Task: estimate the r2SCAN+rVV10 result for the reaction AsH2C(CH3)3(g) → AsH2* + C(CH3)3* (dissociative adsorption; AsH2 goes to the Ga atom and C(CH3)3 to the Sb atom) at two bonded surface atoms (bare Ga and bare Sb) on clean GaSb(110) (1.58 nm² cell) (remark: not checked against measurements).
Answer: precursor-state adsorption energy before reaction (negative = bound) -0.98 eV and product energy referenced to the separated reactants -0.97 eV

Task: estimate the PBEsol on r2SCAN+rVV10 geometries result for rutile-type TiO2 with 1 substitutional Sc on the Ti sublattice and 1 interstitial Li per 16-formula-unit cell (lowest-energy config. found, stress = 0, SG P1, ideal rutile axes, a ≤ b) (remark: this method missed its lab check; the rutile cell can't hold a distortion that may lower it).
Answer: optical dielectric constant ε_opt (E ∥ a) 6.83, optical dielectric constant along the b axis 6.88 and optical dielectric constant along the c axis 8.17